First-principles data

Within HSE06, the Cl(O)-Zr(Al) associate in α-Al2O3 (charge 0, spin 1, about C1 symmetry, nucleus: O with 3 Al at 1.82 to 1.95 Å and 1 Zr at 2.31 Å, 2.31 Å from the atom with the most spin) (remark: the ground state is unsure) is found to have a principal ¹⁷O hyperfine value (smallest in size) of -7.07 MHz, a principal ¹⁷O hyperfine value (middle in size) of -7.14 MHz, a principal ¹⁷O hyperfine value (largest in size) of -11.5 MHz and a core-polarization part of the isotropic ¹⁷O hyperfine coupling of 0.51 MHz.
Within HSE06, Ge on Zr's site next to Nb on Zr's site in monoclinic ZrO2 (space group P21/c) (charge -2, spin 1/2, about C1 symmetry, nucleus: O with 1 Nb at 2.15 Å and 3 Zr at 2.17 to 2.28 Å, 2.15 Å from the atom with the most spin) is found to have a principal ¹⁷O hyperfine value (smallest in size) of 4.24 MHz, a principal ¹⁷O hyperfine value (middle in size) of -4.95 MHz, a principal ¹⁷O hyperfine value (largest in size) of 5.37 MHz and a core-polarization part of the isotropic ¹⁷O hyperfine coupling of 1.14 MHz.